First-principles data

* Bi2Sb2Te3Se3, two-dimensional crystal, ε_biax = +0.8% in plane: PET-OMat-S (machine-learned potential) E(ε) − E(0) 0.787 meV per atom, avg. in-plane σ2D (tension > 0) 0.494 N/m